Calculated properties

Ag3LiC4N4S4 [P1] by DFT-r2SCAN → mh* (harmonic average over directions) 1.538 mₑ
ordered Hg0.4Cd0.6S0.6Se0.4 [R3m] by DFT-r2SCAN → mh* (harmonic average over directions) 0.143 mₑ
MgCd5Se2Te4 [P3m1] by DFT-r2SCAN → mh* (harmonic average over directions) 0.315 mₑ, Voigt–Reuss–Hill shear modulus 13.88 GPa, Young's modulus (Voigt–Reuss–Hill average) 37.59 GPa, C11 62.52 GPa, C12 35.71 GPa
GeBiSbSe4, sheet by GLLB-SC (remark: doubtful) → mh* (harmonic average over directions) 0.600 mₑ
SnMgLi2S4 [Pc] by r2SCAN+rVV10 → mh* (harmonic average over directions) 0.815 mₑ
InAl2Cu4BS8 [C2], biaxial ε∥ = -0.5%, (001) plane by TM → mh* (harmonic average over directions) 0.878 mₑ
K2AcBiS4 [P2/m], on the lattice of K2AcBiSe4 by DFT-PBEsol (remark: doubtful) → mh* (harmonic average over directions) 1.078 mₑ
Ag6AsPS6 [R3] by DFT-r2SCAN → mh* (harmonic average over directions) 0.567 mₑ